* vanadium ruthenium silicide (V2RuSi6) (C2): DFT (r2SCAN) mass density 5.50 g/cc, energy above the convex hull of competing phases 52 meV atom⁻¹, atomization energy per atom 5.30 eV per atom
* cubic spinel zinc orthosilicate: DFT (r2SCAN) bulk modulus 211 GPa
* L12 Co3Pd: DFT (r2SCAN) mass density 9.79 g/cc, atomization energy per atom 4.52 eV per atom, electronic DOS g(EF) 0.731 per eV per atom
* Ti3Nb2Mn6Sn (P-3m1): DFT (r2SCAN) formation energy per atom -0.1 eV per atom